Simulation summary

At the TASK level, carbon interstitial near the heterointerface of an amorphous HfO<sub>2</sub> film on amorphous InGaZn<sub>4</sub>O<sub>7</sub> (located 0.4 Å inside the amorphous HfO<sub>2</sub> layer from interface 2, coordinated by 3 O at charge +4 and by 2 O + 1 Zn at charge +2) (remark: one site in one model; shallow levels aren't counted; its depth differs with its charge) shows a stable charge across the gap of amorphous InGaZn4O7 of 4 e.

According to TASK, interstitial F near the interface of amorphous Al2O3 on amorphous InGaZn4O7 (5.3 Å into the amorphous Al2O3 from interface 1, bonded to 2 Al at charge +1, bonded to 1 Al at charge -1) (remark: one site in one model; shallow levels aren't counted; its depth differs with its charge) has a stable charge across the gap of amorphous InGaZn4O7 of -1 e.